{"formula": "orthorhombic Rh3Pd3Zn3In2Ga", "sg": "#35", "xc": "LDA", "density of states within about 0.4 eV of the Fermi energy [states/eV per atom]": 0.366}
{"formula": "orthorhombic CaFe2Si2", "sg": "#69", "xc": "LDA", "density of states within about 0.4 eV of the Fermi energy [states/eV per atom]": 0.866, "spin polarization P close to the Fermi level [%]": -40.87, "largest atomic spin magnetic moment [μB]": 0.804}